## surface reaction HCHO_ads → CH2_ads + O_ads on Mo(110) with 10.7 × 10¹⁴ cm⁻² of preadsorbed O, surface cell area 1.12 nm²
r²SCAN+rVV10//rev-vdW-DF2 results
remark: the same calculation in rev-vdW-DF2 missed its lab check on clean surfaces' barriers; the layer has a lower arrangement that the search missed
activation energy (E_a) relative to the adsorbed reactant state: 0.96 eV
TS energy shift, covered minus clean surface, gas-referenced: 0.91 eV

## amorphous Ga-Zn oxide (Ga:Zn = 1:1), Ga atom (bonded to 4 O; 3.73 Å from the defect) at an O vacancy (charge +2; the missing O was bonded to 2 Ga and 1 Zn; nearest metals Zn at 2.1 Å, Ga at 2.1 Å, Ga at 2.5 Å, Ga at 3.1 Å and Ga at 3.7 Å)
r²SCAN results
remark: not checked against measurements; a learned potential made the glass; includes a lasting rearrangement of the glass; without the cell's charged background, about 0.2 eV higher per unit of positive charge; with the core hole its sign may differ
initial-state Ga 1s binding energy relative to the average for gallium in the defect-free film: -0.25 eV
initial-state Ga 1s core-level shift (CLS) from the same atom's binding energy in the pristine structure: -0.28 eV

## Ni3Si (Pm-3m), Ta migration by the interstitial mechanism
RPBE on r²SCAN geometries results
remark: not checked against measurements; a lower, disordered structure isn't counted
migration barrier in all three dimensions: 1.87 eV
transition-state solution energy of Ta, highest saddle, vs. elemental bulk Ta: 5.31 eV

## reaction Si2H6* + Br* -> SiH3SiH2* + HBr* on silicon-terminated NbSi2(10-12) precovered with 6.5 Br/nm², surface cell area 1.53 nm²
r²SCAN+rVV10//rev-vdW-DF2 results
remark: the same calculation in rev-vdW-DF2 missed its lab check on clean surfaces' barriers; the surface itself rearranges; the layer rearranges into a higher form than its reference, and a lower one may exist; an adsorbed state may be short-lived; the barrier may be too high, as the path starts above the reactants' lowest state
activation energy of the reverse reaction from the separately adsorbed products: 2.02 eV

## Si on Zr's site in amorphous Cu50Zr50, mean over sites
PBEsol on r²SCAN geometries results
remark: not checked against measurements; a learned potential made the glass; only 1 site gave a value
ΔE_sub, reference: bulk Si, bulk Zr: -0.42 eV

## F/Si(100)-(2×1) (two F per dimer, one on each atom), one impact of a neutral 75 eV Ar atom, θ_in = 0°, aimed 0.1 Å from the topmost atom, here F, along a line 0.11 Å from F 1.5 Å above the top and 0.60 Å from Si in the top level, surface at 0 K
r²SCAN molecular dynamics results
remark: not checked against measurements; an atom ended towards the impact's periodic image; the slab is thin for this impact; not converged with the k-mesh; one trajectory, not a mean
number of unrestored bonds in the slab between the remaining atoms, after relaxing: 21
number of new bonds in the slab between the atoms that remain, after relaxing: 20

## gallium zinc oxide (amorphous, 5 Ga per 1 Zn), Ga atom (bonded to 4 O; 3.06 Å from the defect) at interstitial H (charge +1; as a hydroxyl; nearest metals Ga at 2.5 Å, Ga at 2.6 Å, Ga at 3.1 Å, Ga at 3.4 Å and Ga at 3.5 Å)
r²SCAN results
remark: such values missed their lab check; a learned potential made the glass; the sign means little, as η is near 1
C_Q(⁷¹Ga): 20.2 MHz
EFG asymmetry parameter η: 0.93

## amorphous In-Zn oxide (In:Zn = 1:3), O atom (bonded to 3 In and 1 Zn at 1.96 to 2.37 Å), defect-free, quenched sample 6
r²SCAN with semicore states results
remark: such values missed their lab check; a learned potential made the glass
¹⁷O quadrupolar coupling constant C_Q: 2.91 MHz

## zinc-blende Si0.5Ge0.5 (F-43m), manganese at an interstitial site, an ordered alloy, charge 0, spin 3/2, about C3v symmetry, nucleus: Si with 4 Ge at 2.38 to 2.40 Å, 4.64 Å from the atom with the most spin, mean of 3 alike
HSE06 results
remark: the ground state is unsure; the isotropic part lacks core polarization
isotropic part of the ²⁹Si hyperfine tensor: -3.50 MHz
axial spin-dipolar term b of the ²⁹Si A-tensor (A∥ = a_iso + 2b): -0.41 MHz

## isolated Lu⁰–Pb⁰ atom pair, spin treatment: unrestricted, state: lowest found
scalar-relativistic r²SCAN results
⟨S**2⟩ at r = 0.45 Å: 0.76
⟨S**2⟩ at r = 0.5 Å: 3.76
⟨S**2⟩ at r = 0.6 Å: 3.76
⟨S**2⟩ at r = 0.7 Å: 0.76
⟨S**2⟩ at r = 0.8 Å: 0.75
⟨S**2⟩ at r = 0.9 Å: 0.75

## wurtzite AlN (P63mc), Sc on Al's site next to Ti on Al's site, charge -1, spin 1, about Cs symmetry, nucleus: Ti with 4 N at 2.03 to 2.22 Å, part of the defect and with the most spin
PBEsol on HSE06 geometries results
remark: transition-metal guests' couplings missed their lab check; much of the isotropic part may be the PAW potential's error; the orbital term is left out, and may be large
⁴⁷Ti isotropic hyperfine coupling constant: 16.1 MHz

## α-AlF3(11-20) slab, reaction Al(py)2* + 3 F* → Al vacancy + AlF3(py)2(g) (py = pyridine) at a top Al atom (originally bonded to 5 F), 1.39 nm² surface cell
rev-vdW-DF2//r²SCAN+rVV10 results
remark: not checked against measurements; a state may be metastable
desorption energy (E_des) of the etch product: 4.13 eV

## hexagonal La2O3 (P-3m1), defect pair of hafnium incorporated on the lanthanum sublattice and germanium incorporated on the lanthanum sublattice, charge state +2
r²SCAN results
remark: such values missed their lab check, which had only other elements
ΔE_B(La 3d) relative to the perfect crystal (initial state, mean of 2 atoms 3.2 Å from the defect centre): 0.50 eV

## amorphous phase of In-Ga-Zn-O with 1:4:1 cation stoichiometry, O atom (bonded to 3 Ga; 2.47 Å from the defect) at interstitial H (charge -1; as H on metal; nearest metals Ga at 1.6 Å, Zn at 1.8 Å, Ga at 2.8 Å, Ga at 2.9 Å and Ga at 3.0 Å)
LAK on r²SCAN geometries results
remark: such values missed their lab check; a learned potential made the glass; usually not the lowest form at this charge
¹⁷O quadrupolar coupling constant C_Q: 6.70 MHz

## amorphous In-Ga-Zn oxide (In:Ga:Zn = 2:3:1), Zn atom (bonded to 4 O; 3.97 Å from the defect) at an O vacancy holding one H (charge -1; as H on metal; the missing O was bonded to 1 In, 2 Ga and 1 Zn; nearest metals Zn at 1.6 Å, Ga at 2.0 Å, Ga at 2.1 Å, In at 2.5 Å and Ga at 2.9 Å)
r²SCAN results
remark: such values missed their lab check; a learned potential made the glass; it may ionize in a larger cell; metals trap two of the electrons, and in HSE06 such forms are almost never as stable as charge +1
nuclear quadrupole coupling constant C_Q of ⁶⁷Zn: 25.5 MHz
EFG asymmetry parameter η: 0.38

## reaction Ta((CH3)3CN)(N(CH3)2)2(NH2)* → Ta((CH3)3CN)(N(CH3)2)(NH2)* + N(CH3)2* on N-terminated ε-TaN(10-11)
r²SCAN+rVV10//rev-vdW-DF2 results
remark: the same calculation in rev-vdW-DF2 missed its lab check
activation energy (E_a) relative to the adsorbed reactant state: 0.46 eV

## isolated La⁰–Re⁰ atom pair, lowest state found, E(AB) − E(A) − E(B)
scalar-relativistic CCSD(T) results
remark: not checked against measurements
interaction energy ΔE_int at 0.4 Å: 8856.1 eV
interaction energy ΔE_int at 0.8 Å: 827.7 eV
interaction energy ΔE_int at 0.9 Å: 508.8 eV

## Ti2N (P42/mnm), anti-rutile-type structure, in tension along [001], other stresses relaxed
r²SCAN results
elastic strain energy per atom under a tensile strain of 1%: 1.6 meV atom⁻¹
elastic strain energy per atom under a tensile strain of 2.5%: 9.5 meV atom⁻¹
elastic strain energy per atom under a tensile strain of 5%: 35.6 meV atom⁻¹
elastic strain energy per atom under a tensile strain of 7.5%: 75.0 meV atom⁻¹
elastic strain energy per atom under a tensile strain of 10%: 124.2 meV atom⁻¹
elastic strain energy per atom under a tensile strain of 12.5%: 180.8 meV atom⁻¹

## gaseous TiMe2, name: dimethyltitanium
binary-encounter-Bethe (BEB) theory on G0W0 levels//ωB97X-D3(BJ) results
remark: not checked against measurements
electron-impact TICS at 8 eV: 0.136 Å²
electron-impact TICS at 10 eV: 0.676 Å²
electron-impact TICS at 12 eV: 1.55 Å²
electron-impact TICS at 15 eV: 3.18 Å²
electron-impact TICS at 20 eV: 5.90 Å²
electron-impact TICS at 30 eV: 9.32 Å²

## the gas-phase silylation RuOF4 + Si2Cl6 → RuO(SiCl3)F3 + SiCl3F
CCSD(T)//ωB97X-D3(BJ) results
remark: not checked against measurements; a species has a lower, rearranged form
Δ_rH(298 K): -245.4 kJ mol⁻¹

## Ga-doped wurtzite ZnO with Ga on 12.5% of cation sites and charge-compensating vacancies on 6.25% of cation sites, stress-free, single Zn39Ga6O48 special quasirandom structure, collective polarization reversal through the hexagonal-BN-like intermediate
r²SCAN+rVV10 results
remark: this method missed its lab check; real films switch at far lower fields
theoretical intrinsic coercivity from the steepest slope of the polarization-reversal path, forward: 12.3 MV/cm
E_c,int from the path's maximum slope, backward direction: 10.5 MV/cm

## RuCl4 adsorption on the Ru/Si-terminated CsCl-type RuSi(110) surface bearing 4.1 I per nm², surface cell area 0.97 nm²
rev-vdW-DF2 results
remark: the layer rearranges into a higher form than its reference, and a lower one may exist; an adsorbed state may be short-lived
nearest surface Si distance from adsorbate Ru: 2.44 angstrom
shortest Ru_ads–Ru_surf distance: 2.85 angstrom
nearest surface Si distance from adsorbate Cl: 2.26 angstrom
nearest surface Ru distance from adsorbate Cl: 2.40 angstrom
max. Ru-Cl bond length (adsorbate): 2.44 angstrom

## F-adsorbed GaAs(110) (θ = 8.9 F/nm², initially adsorbate-free surface), reaction 1/2 F2(g) → F(surface), 1.35 nm² surface cell
r²SCAN+rVV10 results
remark: this method missed its lab check on metals; a rebuilt layer, which a real surface needn't reach
mean ΔE_rxn from zero up to this coverage: -3.55 eV
avg. reaction energy, initial coverage 5.9 nm⁻², final coverage as stated: -3.44 eV

## SiH3SiH2SiH2/(CH3)3CN-covered tetragonal MoSi2(112) (Si-terminated, 2.4 (CH3)3CN/nm²), surface cell area 1.65 nm²
RPBE//rev-vdW-DF2 results
remark: the same calculation in rev-vdW-DF2 missed its lab check on clean surfaces
formation energy with SiH4(g) and H2(g) as reference states: 0.70 eV

## Hf (P63/mmc), C–vacancy complex, C 6-fold coordinated to Hf, vacancy creation included, relative to C in diamond
r²SCAN results
remark: not checked against measurements; a site further from the vacancy may bind it more
heat of solution without zero-point correction: 0.45 eV

## F-terminated diamond(100)-(2×1) with one F per dimer atom, etch step (*C)2CF2 + H(g) → (*C)CHF2 + *C• (H• breaking the C-C back bond; once the site has reacted with 1 F2), 1.01 nm² surface cell
RPBE//r²SCAN+rVV10 results
remark: r2SCAN+rVV10 missed its lab check on barriers; semilocal DFT tends to lower or remove radicals' barriers
forward activation barrier starting from the adsorbed reactant: 1.63 eV
ΔE_TS (relative to the separated reactants): 1.67 eV
activation energy of the reverse reaction: 3.60 eV
effective barrier, defined as the largest rise from any state to a later state: 1.67 eV

## gas-phase ion-pair formation e⁻ + Nb(SiMe3)Cl4 → NbCl4⁻ + SiMe3⁺ + e⁻
PBE0-D3(BJ)//ωB97X-D3(BJ) results
remark: not checked against measurements
E_th (thermochemical, 0 K): 5.26 eV

## clean Rh(111), W atom (in Cl4W; bonded to 4 Cl, and to 3 Rh of the surface) of the adsorbed product of the step WCl5 → WCl4* + Cl*, surface coverage 1.01 nm⁻²
r²SCAN ΔSCF on r²SCAN+rVV10 geometries results
remark: its lab check passed, but had no case like this; its calibration, in a metal, may not carry over; the product may have lower forms; less sure for a transition metal in a compound
W 4f7/2 BE (vs. E_F, one-point calibration to experiment): 32.50 eV

## P42/nmc tetragonal ZrO2 containing 6.25% germanium and 6.25% cerium on the metal sites, stress-free, Zr28Ge2Ce2O64 SQS supercell, one configuration
LDA results
remark: not checked against measurements
average ion-clamped dielectric constant ε_∞: 5.68

## (OH + H)/Ge(100)-(2×1) (one pair per dimer, all OH on one side of the row), C atom (in C5H2F6O2; bonded to 3 F and C; one of 2 alike) of reacted hexafluoroacetylacetone (enol) (turned into C5H3F6O3 (with OH from the slab, on Ge)), surface coverage 0.78 nm⁻²
r²SCAN ΔSCF on r²SCAN+rVV10 geometries results
remark: its lab check passed, but had no case like this; other products may be lower
E_B(C 1s) (adsorbate-free surface E_vac = 0, calibrated to one experimental line): 296.69 eV

## the gas-phase dissociative ionization e⁻ + SiH2(NMe2)2 → SiH2(NMe2) + NMe2⁺ (rearranged) + 2 e⁻
B2GP-PLYP-D3(BJ)//ωB97X-D3(BJ) results
remark: not checked against measurements
E_th (thermochemical, 0 K): 9.66 eV

## V_O near the interface of m-HfO2 (001) over amorphous SiO2, 0.5 Å into the monoclinic HfO2 from interface 2, total charge 0, reaction: the O vacancy + H2 → 2 H on its cations
r²SCAN results
remark: one path at one site in one model; not checked against measurements
reverse reaction barrier: 2.51 eV